Calculated properties

isolated Ti adatom on Pd(111) by DFT (PBEsol) => distance to the nearest Pd atom (at its lowest site) 2.25 Å, height above the clean surface's outermost atom (at its lowest site) 1.50 Å, Bader charge (at its lowest site) 1.24 e, magnitude of its Hirshfeld spin moment (at its lowest site) 0.00 μB, energy in the hcp hollow less that in the fcc hollow -0.075 eV